First-principles data

a-InZnO (In:Zn = 5:1), O atom (bonded to 4 In; 2.82 Å from the defect) at interstitial H (charge -1; as H on metal; nearest metals In at 1.8 Å, In at 2.1 Å, In at 2.8 Å, In at 3.1 Å and In at 3.2 Å) | DFT (r2SCAN) (remark: such values missed their lab check; a learned potential made the glass; usually not the lowest form at this charge) | ¹⁷O NMR quadrupolar coupling parameter C_Q -2.54 MHz | asymmetry η$_Q$ of the quadrupole coupling tensor 0.33
monoclinic HfO$_2$ in P2$_1$/c, nearest-neighbor F$_{O}$–La$_{Hf}$ pair, charge -1, spin 1/2, on the O site with 3 Hf at a mean 2.08 Å, about C1 symmetry, nucleus: F with 2 Hf at 2.12 to 2.20 Å, 1 La at 2.34 Å and 1 O at 2.42 Å, part of the defect, 2.12 Å from the atom with the most spin | r2SCAN on HSE06 geometries (remark: this charge is never the stable one; in a test radical the isotropic part was over 25% off the all-electron value) | isotropic part of the fluorine-19 hyperfine coupling 18.5 MHz | axial component b of the fluorine-19 hyperfine interaction (A∥ = a$_{iso}$ + 2b) 6.15 MHz